Simulation summary

When an O vacancy near the a-Al2O3/ZnO(11-20) interface (d = 3.9 Å from interface 2 into ZnO, NN: 4 Zn) is calculated with HSE06 (remark: one site in one model; shallow levels aren't counted), the equilibrium charge state with EF = E_VBM of ZnO is 2 e and the thermodynamically stable charge state at EF = E_CBM in ZnO is 0.00 e.